Calculations on beta-Ge₃N₄ with the RPA on two polymorphs yield a RPA correction to the energy relative to the starting structure of 0.0 meV/atom and a RPA energy relative to the starting structure of 0.0 meV/atom. With the RPA on two polymorphs, we obtain for ReO3-type ScF₃ a RPA correction to the energy relative to the starting structure of 0.0 meV/atom and a RPA energy relative to the starting structure of 0.0 meV/atom. Calculations on 2H-AgAlO₂ with the RPA on two polymorphs yield a RPA correction to the energy relative to the starting structure of 0.0 meV/atom and a RPA energy relative to the starting structure of 0.0 meV/atom. Calculations on rock-salt BaO with the RPA on two polymorphs yield a RPA correction to the energy relative to the starting structure of 0.0 meV/atom and a RPA energy relative to the starting structure of 0.0 meV/atom. With the RPA on two polymorphs, we obtain for ramsdellite-type TiO₂ a RPA correction to the energy relative to the starting structure of 0.0 meV/atom and a RPA energy relative to the starting structure of 0.0 meV/atom. With the RPA on two polymorphs, we obtain for SiP₂O₇ (P6₃/m) a RPA correction to the energy relative to the starting structure of 0.0 meV/atom and a RPA energy relative to the starting structure of 0.0 meV/atom. Calculations on alpha-AgSbS₂ (C2/c) with the RPA on two polymorphs yield a RPA correction to the energy relative to the starting structure of 0.0 meV/atom and a RPA energy relative to the starting structure of 0.0 meV/atom. With the RPA on two polymorphs, we obtain for sellaite (MgF₂) a RPA correction to the energy relative to the starting structure of 0.0 meV/atom, a RPA energy relative to the starting structure of 0.0 meV/atom and a decrease in energy relative to the starting polymorph on applying the RPA of 0.0 meV/atom. Calculations on B1 BaSe with the RPA on two polymorphs yield a RPA correction to the energy relative to the starting structure of 0.0 meV/atom and a RPA energy relative to the starting structure of 0.0 meV/atom.